DFT results

Compound & Symmetry & Case & Method & Remark & Result \\
\hline
zinc blende GeSi & - & Au$_{\mathrm{Ge}}$ center, ordered model, q = +1, n$_{def}$ = 1×10²⁰ cm⁻³, without phonon-carrier scattering & HSE06 (partly with r²SCAN force constants) + T-matrix and Boltzmann transport & the same calculation in r2SCAN missed its lab check on dopants that give free carriers; rough, as its electronic state depends on the k-points; the real, disordered material conducts heat much less well; rough, as an atom is too loosely held to be harmonic; the force constants are rough & lattice thermal conductivity at 200 K 18.1 W/(m K); lattice thermal conductivity at 400 K 15.7 W/(m K); lattice thermal conductivity at 600 K 13.8 W/(m K) \\
α-quartz SiO$_{2}$(10-10) with 7.6 vicinal silanols per 100 Å² & - & etch step (*O)3Si(OH) + HF(g) + NH3(g) → (*O)3SiF + H2O(g) + NH3(g) (HF replacing OH, with NH3 as the proton's relay), periodic slab with a lateral area of 1.31 nm² & HSE06-D3(BJ)//r²SCAN+rVV10 & r2SCAN+rVV10 missed its lab check on barriers; a higher saddle may lie on the way; the saddle covers only a later part of the step & transition-state energy (relative to the separated reactants) -0.43 eV \\
gas-phase protonolysis MoOCl$_{3}$ + CH$_{3}$CH(CH$_{3}$)OH → MoO(CH$_{3}$CH(CH$_{3}$)O)Cl$_{2}$ + HCl & - & - & transition-state theory with Eckart tunneling on ωB97M-V//ωB97X-D3(BJ) & this method missed its lab check on rates; overstated, as the saddle lies below the reactants & log10 of the rate constant in cm³ molecule⁻¹ s⁻¹ (100 °C, high-pressure limit) -13.0; log10 of the rate constant in cm³ molecule⁻¹ s⁻¹ (200 °C, high-pressure limit) -13.6; log10 of the rate constant in cm³ molecule⁻¹ s⁻¹ (300 °C, high-pressure limit) -14.0; log10 of the rate constant in cm³ molecule⁻¹ s⁻¹ (400 °C, high-pressure limit) -14.3 \\
bixbyite In2O3 & Ia-3 & C on O's site, net spin 1 μB at charge +5 and 0 μB at charge +4, in a metastable form at charge +4 & HISS & it has rearranged away from the named sites; one charge is never the lowest (negative U); the same atoms are lower as another defect; an unsure charge correction; from an extrapolated curve; such barriers missed their lab check, and real ones can be far lower & Marcus capture barrier (electron capture at charge +5) 0.13 eV \\
silicon (100)-(2×1) surface with one NH$_{2}$ group and one hydrogen atom per dimer and the groups lined up on one side of the row & - & band of the antisymmetric N-H stretch of NH2 bonded to Si (3 modes per cell) at the reacting site before the step N-H* + SiMe3(NMe2) → N-SiMe3* + HNMe2, lateral cell size 1.2 nm² & r²SCAN+rVV10 & not checked against measurements & infrared intensity (per cell, field normal to the surface) 3.1 km/mol \\
single F-for-O substitution in an amorphous oxide with cation composition In:Ga:Zn = 1:4:1 & - & at charge +1, the F a closed-shell fluoride ion bonded to Ga at 1.84 Å, Ga at 2.09 Å, Zn at 2.39 Å & DFT (r2SCAN) & a learned potential made the glass; it settled at another place or with other bonds & highest harmonic wavenumber of the defect's atoms, with the host held 499 cm-1; Bader charge of that F -0.78 e \\
low-density amorphous InGaZnO$_{4}$ (5.53 g/cm³) & - & O atom (of a hydroxyl; neighbours In at 2.09 Å (which has 5 O), In at 2.18 Å (5 O); H at 0.968 Å; 0.97 Å from the defect) at interstitial H (charge +1; as a hydroxyl; nearest metals In at 2.5 Å, In at 2.6 Å, Ga at 2.9 Å, In at 3.2 Å and In at 3.5 Å), broadening = 1 eV, energy calibrated to expt. ZnO peak & LAK with a full core hole on r²SCAN geometries & such values missed their lab check; a learned potential made the glass & onset of the O K-edge absorption (where the cross-section reaches 0.25 Mb) 532.95 eV; centroid of the O K-edge absorption (over 528 to 548 eV) 539.11 eV; peak energy of the O K-edge absorption (1st of 3 peaks) 534.9 eV; peak energy of the O K-edge absorption (2nd of 3 peaks) 538.5 eV; peak energy of the O K-edge absorption (3rd of 3 peaks) 541.9 eV \\
antiparallel bilayer of H-WTe2 on HfS2 midway between AbC AcA and AbC BaB stacking & - & bottom-up stacking notation, uppercase anions, strained into a commensurate 1×1 cell & rev-vdW-DF2 & not checked against measurements; rough, as the gap is nearly or fully closed; sensitive to the choice of valence shells & energy relative to AbC AcA stacking 30.60 meV per unit cell; interlayer spacing between the facing atomic planes 3.323 Å \\